Computed values

CaCd2Zn2S5 (space group R3m, No. 160) was studied in DFT (PBEsol), where its electron effective mass m* equals 0.16 m0. Hf2SnS6 (space group C2/m) was studied in mBEEF, where its theoretical bandgap energy equals 1.16 eV. Sc5Y3N8 (space group P4mm, No. 99) was studied in SG4, where its cell volume per atom equals 12.4 A^3/atom. ZnNi2Sb (space group Fm-3m, No. 225) was studied in DFT (PBEsol), where its cell volume per atom equals 13.5 A^3/atom. Within AM05, AgCoPd2As2 (space group P-4m2, No. 115) (on the lattice of RhCoPd2As2) is found to have a magnetic moment of 0.15 μB/atom. Within HSE12s, Ti3Ir2NiZnAl2 (space group Amm2) is found to have an electronic DOS in a window of about ±0.2 eV centered on the Fermi energy of 0.442 states/eV per atom. PtNiCu2 (space group P4/mmm) was studied in PET-OMat-S (machine-learned potential), where its cell volume per atom equals 12.6 A^3/atom. Within SevenNet-l3i5 (machine-learned potential), BaPdInAl2 (space group I4mm) is found to have a c44 of 20.20 GPa, a νH of 0.365, an aggregate compressional wave velocity VP of 3.687 km s⁻¹, a speed of sound (shear waves, polycrystal) of 1.699 km s⁻¹ and an elastic Debye temperature θD of 196.4 K.